Computed values

HSE06 ΔSCF on r2SCAN+rVV10 geometries predicts that a surface O atom (bonded to H and Zr, and to Si of the adsorbate; 0.2 Å above the adsorbate-free surface's top heavy atom) beside intact adsorbed SiH2Cl2 on surface-hydroxylated m-ZrO$_2$($\bar{1}$11) (4.5 OH_br/nm²) (areal coverage of 0.75 per square nanometer) (remark: its lab check passed, but had no case like this; at best metastable, as a reacted form is lower; a bond of the surface opens) has a binding energy E$_b$ of the oxygen 1s level with respect to the vacuum level of the surface without adsorbates (calibrated to one measured line) of 536.94 eV and an O 1s binding energy shift relative to the substrate peak of 2.30 eV.
PBEsol on HSE06 geometries gives a Mg dopant on a B site in BN (space group F$\bar{4}$3m, no. 216) (charge state +1, S = 1, approximately C_3v symmetry) (remark: such values missed their lab check; probably depends on the cell's size; not corrected for spin contamination) a spin-spin dipolar zero-field splitting parameter D of 1037 MHz and a magnitude of the zero-field splitting parameter E (spin-spin contribution only) of 0.00 MHz.
r²SCAN gives a Ga atom (bonded to 5 O; 3.86 Å from the defect) at interstitial H (charge -1; as a hydroxyl; nearest metals In at 2.6 Å, In at 2.6 Å, Zn at 2.8 Å, In at 2.9 Å and Zn at 3.1 Å) in amorphous In-Ga-Zn oxide (In:Ga:Zn = 2:1:2) (remark: such values missed their lab check; a learned potential made the glass; it may ionize in a larger cell; metals trap two of the electrons, and in HSE06 such forms are almost never as stable as charge +1) a ⁷¹Ga NMR quadrupolar coupling parameter C_Q of 12.9 MHz and an EFG tensor asymmetry of 0.66.
r²SCAN predicts that the Os (10$\bar{1}$0) surface (space group P6$_3$/mmc, no. 194) (16.6 Å slab model cut between planes separated by 1.58 Å, positions optimized in a (1×1) cell, osmium site 0.66 Å deeper than the outermost atom) (remark: r2SCAN probably overstates the clean faces' magnetism) has an outward displacement from the ideal bulk position of 0.01 Å, a lateral atomic relaxation from the bulk-truncated position of 0.00 Å, a net Bader charge of -0.03 e, a nearest-neighbour Os-Os distance of 2.639 Å and an on-site magnetic moment m of 0.07 μB.
RPBE predicts that Co substituting for Ni at the coincidence interface of NiAl(110) with O-terminated α-quartz SiO2(0001) (one solute atom per 1.74 nm², matched at 15:8 surface cells, rotated by 30°, SiO2 strained by 2.9% and 0.8%) (remark: not checked against measurements; an idealized interface, with no sites tried inside the SiO2; the partner has distorted) has an impurity segregation energy at the most favourable site with respect to a substitutional lattice site in bulk NiAl (negative = exothermic) of 0.12 eV.
r2SCAN+rVV10 gives the band of the symmetric Si-O stretch of O bonded to C and Si (mixed with the symmetric Si-O stretch of O bonded to two Si; motion of the slab's own bonds; one mode per cell) at the reacting site after the step O-H* + Si(nPr)(OMe)3 → O-Si(OMe)3* + C3H8 on amorphous SiO$_2$ with 4.1 OH/nm² (lateral cell size 1.5 nm²) (remark: one small patch, and a learned potential made the glass; the product may have lower forms; less sure, as it couples to atoms that were held) a fraction of the band's vibrational character from the assigned motion of 43 %.
LAK on r2SCAN geometries gives Si (Fd-3m) with Mg on 1.56% of the Si sites (7.7×10²⁰ cm⁻³) (periodic array of neutral dopants, at the undoped r2SCAN lattice, no spin-orbit coupling) (remark: not checked against measurements; its carriers are neither clearly free nor bound; the valence band edge is ill-defined) a calculated average energy above E$_v$ of the dopant-induced gap band in the majority-spin channel of 0.05 eV, a calculated minimum energy E$_{min}$ of the impurity-derived majority-spin gap states (vs. VBM) of -0.09 eV, a calculated top of the majority-spin in-gap impurity band relative to the VBM of 0.24 eV, a majority-spin in-gap impurity band (IB) filling factor of 99 %, a projection of the spin-up (majority) in-gap impurity band onto the Mg atom of 4 % and an in-gap IB weight on the NN atoms of Mg (majority spin, ↑) of 28 %.
r²SCAN gives a P–vacancy defect pair ($\mathrm{P_{Te}}$–$\mathrm{V_{Cd}}$) in CdTe (charge -2, C3v symmetry, local vibrational mode: the highest of 2, 2-fold degenerate) a mode frequency (harmonic) of 302 cm-1 and an ω$_{harm}$ (64-site cell, 1 k-point) of 302 cm-1.
r²SCAN gives an O atom (bonded to 1 In, 1 Ga and 2 Zn at 1.93 to 2.23 Å) in amorphous mixed oxide of indium, gallium and zinc in the atomic proportions 5:1:3 (quenched structure 5, no defects) (remark: such values missed their lab check; a learned potential made the glass) a ¹⁷O quadrupole coupling constant (C_Q) of -3.09 MHz and an EFG tensor asymmetry of 0.48.
r²SCAN predicts that an O atom (bonded to 3 Ga; 3.95 Å from the defect) at interstitial H (charge +1; as a hydroxyl; nearest metals Ga at 2.4 Å, Ga at 2.5 Å, Ga at 3.0 Å, Ga at 3.1 Å and Ga at 3.2 Å) in non-crystalline Ga$_2$O$_3$ (remark: such values missed their lab check; a learned potential made the glass) has a ¹⁷O quadrupole coupling constant (C_Q) of 7.07 MHz and an EFG tensor asymmetry of 0.56.
HISS gives an In–vacancy defect pair ($\mathrm{In_{Zn}}$–$\mathrm{V_{O}}$) in OZn (total magnetic moment 1 μB for q = +2 and 0 μB for q = +1) (remark: one charge is never the lowest (negative U); the pair isn't bound at some charges; such values missed their lab check) a Franck–Condon relaxation energy in charge state +2 after a vertical transition from charge state +1 of 1.04 eV, a Huang–Rhys factor in charge state +2, starting from the geometry of charge state +1 of 55, an effective phonon energy at charge +2, +2/+1 configuration coordinate of 16 meV, a Franck–Condon relaxation energy in charge state +1 after a vertical transition from charge state +2 of 1.10 eV, a Huang–Rhys factor in charge state +1, starting from the geometry of charge state +2 of 49 and an effective phonon energy at charge +1, +2/+1 configuration coordinate of 19 meV.
LDA on PBEsol geometries predicts that randomly distributed W_Ta substitutional defects in Ta (space group Im$\bar{3}$m, no. 229) (6.0 defects per 100 lattice sites) has a Fermi-level DOS per atom of 1.1 states/(eV atom).